DFT results

* Mg2Zn3SSe4 (Imm2, no. 44), (010) slab, t_film = 8.1 Å: r²SCAN surface energy γ 0.5 J/m^2
* YNi4Sn6 (I-42m, no. 121), (001) slab, t_film = 4.6 Å: PET-OMat-S (machine-learned potential) surface energy γ 0.8 J/m^2
* SrAl2Ge2O8 (P-3), (11-20) surface, 8.0 Å film: HSE06 surface energy γ 1.3 J/m^2
* LuCu2Si2 (I4/mmm, no. 139), (100) slab, t_film = 5.8 Å: PBEsol surface energy γ 1.9 J/m^2
* Sc3Se2S2 (C2/m, no. 12), (001) slab, t_film = 19.1 Å: PET-OMAD-S (machine-learned potential) surface energy γ 0.5 J/m^2
* Rb2VF2Br4 (I4/mmm, no. 139), (101) slab, t_film = 11.6 Å: MACE-MPA-0 (machine-learned potential) surface energy γ 0.0 J/m^2
* Mg5PdCu4 (P4/mmm), (110) surface, 6.6 Å film: r²SCAN surface energy γ 1.1 J/m^2
* SrZnOTe (P6_3mc, no. 186), (11-20) slab, t_film = 10.4 Å: HISS (remark: doubtful: it includes the strain energy of another functional's geometry) surface energy γ 0.5 J/m^2